Simulation summary

orthorhombic ordered Nb$_{0.5}$Ta$_{0.5}$B (space group No. 26) / GGA-PBEsol / bulk modulus: 290 GPa
hexagonal CuPdLa$_{2}$Ge$_{2}$ (space group No. 187) / LAK / theoretical band gap: 0.00 eV
Rb2K3NaO2Te (space group Pmm2) / r²SCAN / mean electron effective mass: 0.46 electron masses
full-Heusler Ru$_{2}$TiGe / optB88-vdW / volume: 14.1 Å³ per atom
orthorhombic V$_{5}$TaSe$_{4}$ (space group No. 65) / vdW-DF-C09 / density of states within about 0.4 eV of the Fermi level: 0.834 states/eV per atom
orthorhombic IrTi (space group No. 65) / PET-OMat-S (machine-learned potential) / bulk modulus: 214 GPa
tetragonal Pt$_{2}$FeMg (space group No. 123) / r²SCAN / lattice constant a: 2.853 Å / lattice constant c: 7.234 Å / density: 13.27 g/cm³ / mean distance to the nearest neighbour: 2.682 Å / shortest distance from Mg to its first shell of neighbours: 2.765 Å / longest distance from Mg to its first shell of neighbours: 2.853 Å
tetragonal calcium squarate (space group No. 141) / r²SCAN / formation energy: -1.28 eV per atom